Computed values

With PET-OMAD-S (machine-learned potential), we obtain for Pd₄VW (space group P4/mmm, No. 123) an E_form of -0.18 eV atom⁻¹.